Within ωB97M-V//ωB97X-D3(BJ), the gas-phase dissociative electron attachment e⁻ + Ti(SH) → Ti⁻ + SH (remark: not checked against measurements) is found to have a thermochemical reaction threshold ΔE(0 K) of 3.02 eV.

the gas-phase dissociative electron attachment e⁻ + GeMe3F → GeMe3 + F⁻ was studied in PBE0-D3(BJ)//ωB97X-D3(BJ) (remark: not checked against measurements), where its thermochemical reaction threshold ΔE(0 K) equals 2.38 eV.